Simulation summary

With DFT (r2SCAN), we obtain for nickel at the coincidence-lattice interface of molybdenum (110) with the titanium-terminated (111) face of TiN (one solute per 0.98 nm² of interface, lattice-matched at 14:13 surface cells with a 0.8° twist, mismatch strain of 0.2% and -2.7% taken up by TiN) (remark: not checked against measurements; an idealized interface, with no sites tried inside the TiN) a segregation energy at the most stable site, relative to a substitutional site in bulk Mo (negative = favorable segregation) of -0.44 eV. With DFT (r2SCAN), we obtain for F at the Σ5 (001) twist grain boundary in bcc Mo (most stable interstitial site, one solute atom per 0.99 nm²) (remark: this method missed its lab check) a segregation energy relative to a substitutional site in bulk Mo (negative = favorable segregation) of -2.46 eV.